Calculated properties

* amorphous In₂O₃ (a-In₂O₃), In atom (bonded to 6 O; 3.83 Å from the defect) at an O vacancy (charge 0; the missing O was bonded to 4 In; nearest metals In at 2.0 Å, In at 2.1 Å, In at 2.3 Å, In at 2.8 Å and In at 3.4 Å): r2SCAN (remark: such values missed their lab check, which had only other elements; a learned potential made the glass; the structure isn't a minimum in HSE06; it may ionize in a larger cell) indium-115 quadrupolar coupling C_Q 182 MHz, EFG tensor asymmetry 0.61
* (110) facet of MgF₂, ligand transfer F* + Sn(acac)2 → acac* + SnF(acac), which hands acac to a top Mg atom (originally bonded to 5 F), 1.58 nm² slab cell: r²SCAN+rVV10 (remark: this method missed its lab check on barriers; a lower path may exist; crowded by its periodic images; the saddle may be that of another motion) Ea (relative to an intermediate) 0.92 eV, transition-state energy vs. reactants at infinite separation -0.93 eV, energy barrier of the back reaction from an intermediate 0.45 eV
* amorphous Ga-Zn oxide (Ga:Zn = 1:5), O atom (neighbours Ga at 1.87 Å (which has 4 O), Zn at 1.91 Å (4 O), Zn at 2.02 Å (5 O); 2.56 Å from the defect) at an O vacancy with one H 2.5 Å away (charge -1; as H on metal; the missing O was bonded to 1 Ga and 3 Zn; the metals nearest to the vacant site are Ga at 1.6 Å, Zn at 1.6 Å, Zn at 1.7 Å, Zn at 2.5 Å and Ga at 3.2 Å): LAK ΔSCF on r²SCAN geometries (remark: not checked against measurements; a learned potential made the glass; metals trap two of the electrons, and in HSE06 such forms are almost never as stable as charge +1; without the cell's charged background, about 0.2 eV higher per unit of positive charge) core-electron binding energy shift ΔCEBE of O 1s from the O mean in the defect-free film -1.17 eV
* zinc-blende GaAs in F4̄3m, point defect Bi_Ga, total magnetic moment 0 μB for q = +2 and 1 μB for q = +1: DD-r²SCAN (remark: such values missed their lab check) classical (Franck-Condon) emission energy for radiative electron capture at charge +2 0.96 eV, vertical photoionization energy for electron emission from charge state +1 1.21 eV, vertical luminescence energy for valence-band hole capture, initial defect charge +1 0.13 eV, vertical valence-band-to-defect transition energy, initial charge +2 0.39 eV